DFT-PBEsol gives Mg$_2$GaAl$_3$O$_8$ (#160) a V/N of 9.6 Å³/atom.
DFT-HSE06 gives FeSeO (#14) (pressure: 20 GPa) an a of 5.159 Å, a b of 5.057 Å, a c-axis length of 5.174 Å, a mass density of 7.652 g/cm^3, a mean distance to the closest neighbouring atom of 1.876 Å and a smallest first-neighbour distance of oxygen of 1.824 Å.
SevenNet-0 (machine-learned potential) gives LaCoPdSb2 (P4/nmm) a V/N of 21.5 Å³/atom.
DFT-PBEsol predicts that purple plague (AuAl$_2$) (#225) has an elastic stiffness constant C$_{44}$ of 53.01 GPa, an isotropic Poisson ratio (VRH) of 0.339, a polycrystalline longitudinal sound velocity of 4.713 km/s, a speed of sound (shear waves, polycrystal) of 2.329 km/s and a θ$_D$ from elastic constants of 297.0 K. As measured, it has a Debye temperature of 192 K (from 197Au recoil-free fraction, Mössbauer recoil-free fraction).